DD-RSH-CAM run on monoclinic HfO2 in P21/c, interstitial Mo (remark: a lower state may be missing; less sure for a partly filled d or f shell; this method missed its lab check) finished: transition level above valence band (-1/-2) = 6.26 eV, transition level below conduction band (-1/-2) = 0.59 eV
r²SCAN with HSE06 band edges run on α-quartz silicon(IV) oxide in #154, Crᵢ defect (remark: a lower state may be missing; less sure for a partly filled d or f shell; the host's gap may be too narrow; the guest may have taken a host atom's site) finished: transition level above valence band (0/-2) = 7.01 eV, transition level below conduction band (0/-2) = 0.78 eV
DFT (r2SCAN) run on sapphire (aluminum(III) oxide), Alᵢ defect, M_tot = 1 μ_B at q = 0, M_tot = 0 μ_B at q = -1, metastable state at q = 0 (remark: this method missed its lab check) finished: transition level above valence band (0/-1) = 6.43 eV, transition level below conduction band (0/-1) = 0.72 eV
PBEsol on r²SCAN geometries run on platinum interstitial in amorphous HfO₂, mean over the most stable site of each cell (remark: not checked against measurements; a learned potential made the glass) finished: transition level above valence band (+4/+2) = 0.51 eV, transition level above valence band (+2/0) = 1.69 eV, transition level above valence band (0/-1) = 3.35 eV
hybrid DFT (HSE06) run on rutile tin(IV) oxide in #136, Cd_Sn defect, lowest-energy structure taken separately for each charge (remark: not checked against measurements) finished: transition level above valence band (-1/-2) = 1.33 eV, pressure coefficient of the transition level's height above the valence band (-1/-2) = 25 meV/GPa, pressure coefficient of the transition level's depth below the conduction band (-1/-2) = 30 meV/GPa
DFT (r2SCAN) run on elemental silicon, nearest-neighbor C_Si–C_Si pair, M_tot = 1 μ_B at q = -1, M_tot = 0 μ_B at q = -2 (remark: the pair isn't bound at some charges; this method missed its lab check) finished: transition level above valence band (-1/-2) = 0.74 eV, transition level below conduction band (-1/-2) = 0.04 eV
DD-r²SCAN run on Si2N2O in Cmc21, P on Si's site next to interstitial H, in its lowest form at each charge (remark: not checked against measurements) finished: transition level above valence band (0/-2) = 6.28 eV, pressure coefficient of the transition level's height above the valence band (0/-2) = 64 meV/GPa, pressure coefficient of the transition level's depth below the conduction band (0/-2) = 0 meV/GPa
HSEsol run on gallium monoarsenide, nearest-neighbor Ga_As–Cu_Ga pair, lowest-energy structure taken separately for each charge (remark: the spin is unsure) finished: transition level above valence band (0/-1) = 0.43 eV, pressure coefficient of the transition level's height above the valence band (0/-1) = -22 meV/GPa, pressure coefficient of the transition level's depth below the conduction band (0/-1) = 132 meV/GPa
r²SCAN+rVV10 run on an adatom of Pd on free-standing monolayer 1T-PtS2 (remark: such values missed their lab check) finished: transition level above valence band (+1/0) = 0.29 eV, transition level below conduction band (+1/0) = 1.78 eV, transition level relative to the vacuum level (+1/0) = -6.39 eV, transition level above valence band (0/-1) = 2.14 eV, transition level below conduction band (0/-1) = -0.07 eV, transition level relative to the vacuum level (0/-1) = -4.54 eV
hybrid DFT (HSE06) run on gallium mononitride, nearest-neighbor Fᵢ–Ca_Ga pair, lowest-energy structure taken separately for each charge (remark: not checked against measurements) finished: transition level above valence band (-1/-2) = 1.34 eV, pressure coefficient of the transition level's height above the valence band (-1/-2) = 8 meV/GPa, pressure coefficient of the transition level's depth below the conduction band (-1/-2) = 30 meV/GPa
r²SCAN with HSE06 band edges run on rhombohedral lanthanum aluminium oxide in #167, C_La defect (remark: r2SCAN misplaces the host's 4f levels; the host's gap may be too narrow; this method missed its lab check) finished: transition level above valence band (+1/-1) = 3.01 eV, transition level below conduction band (+1/-1) = 2.31 eV, transition level above valence band (-1/-2) = 4.23 eV, transition level below conduction band (-1/-2) = 1.09 eV
DD-r²SCAN run on β-trisilicon tetranitride, nearest-neighbor V_N–Hf_Si pair, N site in a shell of 3 Si, mean radius 1.73 Å, charge states +1 and 0 with net moments of 0 μB and 1 μB respectively finished: transition level above valence band (+1/0) = 2.62 eV, transition level below conduction band (+1/0) = 4.33 eV
hybrid DFT (HSE06) run on 4H-carborundum in #186, nearest-neighbor C_Si–C_Si pair, lowest-energy structure taken separately for each charge (remark: the pair may not be bound; not checked against measurements) finished: transition level above valence band (+1/0) = 0.22 eV, pressure coefficient of the transition level's height above the valence band (+1/0) = -26 meV/GPa, pressure coefficient of the transition level's depth below the conduction band (+1/0) = 28 meV/GPa
r²SCAN with HSE06 band edges + a polaron self-interaction correction run on zinc-blende AlP in F-43m, Ag on Al's site (remark: less sure for a partly filled d or f shell; may be too deep) finished: transition level above valence band (-1/-2) = 1.62 eV, transition level below conduction band (-1/-2) = 0.66 eV
hybrid DFT (HSE06) run on HfZrO4 in P21, Pb on Hf's site, an ordered alloy (remark: spin-orbit coupling matters here, and is left out; the host's gap may be too narrow) finished: transition level above valence band (0/-2) = 3.04 eV, transition level below conduction band (0/-2) = 2.70 eV
HSE06 on r²SCAN geometries run on rhodium interstitial in amorphous La₂O₃, mean over the most stable site of each cell (remark: not checked against measurements; a learned potential made the glass) finished: transition level above valence band (+3/+2) = 1.33 eV, transition level above valence band (+2/+1) = 1.96 eV, transition level above valence band (+1/-1) = 3.08 eV
hybrid DFT (HSE06) run on cubic diamond (carbon), nearest-neighbor V_C–Be_C pair, lowest-energy structure taken separately for each charge finished: transition level above valence band (0/-1) = 2.00 eV, pressure coefficient of the transition level's height above the valence band (0/-1) = 4 meV/GPa, pressure coefficient of the transition level's depth below the conduction band (0/-1) = 1 meV/GPa
DD-RSH-CAM run on ZrSiO4 in I41/amd, Be on Si's site finished: transition level above valence band (+2/+1) = 1.29 eV, transition level below conduction band (+2/+1) = 6.70 eV, transition level above valence band (+1/0) = 1.98 eV, transition level below conduction band (+1/0) = 6.02 eV, transition level above valence band (0/-1) = 2.58 eV, transition level below conduction band (0/-1) = 5.42 eV
rev-vdW-DF2 run on Cl on N's site beside Cl on N's site in free-standing monolayer h-BN (remark: such values missed their lab check) finished: transition level above valence band (+1/0) = -0.73 eV, transition level relative to the vacuum level (+1/0) = -6.71 eV
hybrid DFT (HSE06) run on β-gallium sesquioxide, nearest-neighbor S_O–Be_Ga pair, lowest-energy structure taken separately for each charge (remark: its two charges lie on unlike sites or axes; not checked against measurements) finished: transition level above valence band (+3/+1) = 1.81 eV, pressure coefficient of the transition level's height above the valence band (+3/+1) = -27 meV/GPa, pressure coefficient of the transition level's depth below the conduction band (+3/+1) = 74 meV/GPa
r²SCAN with HSE06 band edges run on cubic Ga₇AlAs₈ in #216, P_Al defect, alloy with ordered site occupancies (remark: spin-orbit coupling matters here, and is left out) finished: transition level above valence band (+2/+1) = 0.61 eV, transition level below conduction band (+2/+1) = 0.87 eV, transition level above valence band (+1/0) = 1.00 eV, transition level below conduction band (+1/0) = 0.48 eV
hybrid DFT (HSE06) run on cubic Zn₄SeS₃ in #215, Bi_S defect, alloy with ordered site occupancies (remark: spin-orbit coupling matters here, and is left out; the host's gap may be too narrow; not checked against measurements) finished: transition level above valence band (+2/+1) = 0.40 eV, transition level below conduction band (+2/+1) = 2.63 eV, transition level above valence band (+1/0) = 1.11 eV, transition level below conduction band (+1/0) = 1.92 eV, transition level above valence band (0/-1) = 1.63 eV, transition level below conduction band (0/-1) = 1.40 eV
DD-r²SCAN run on hexagonal lanthanum sesquioxide, Co_La defect, M_tot = 5 μ_B at q = +1, M_tot = 4 μ_B at q = 0 finished: transition level above valence band (+1/0) = 1.38 eV, transition level below conduction band (+1/0) = 4.65 eV
DD-r²SCAN run on wurtzite AlN in P63mc, C on N's site next to Y on Al's site, in its lowest form at each charge (remark: its two charges lie on unlike sites or axes; not checked against measurements) finished: transition level above valence band (+3/0) = 1.05 eV, pressure coefficient of the transition level's height above the valence band (+3/0) = -6 meV/GPa, pressure coefficient of the transition level's depth below the conduction band (+3/0) = 50 meV/GPa